Computed values

* AgAu5Sc4 (space group P4/mmm): DFT-r2SCAN Sc-3d N(EF) per eV per Sc atom 0.72, Ag-4d N(EF) per eV per Ag atom 0.029, Au-5d N(EF) per eV per Au atom 0.077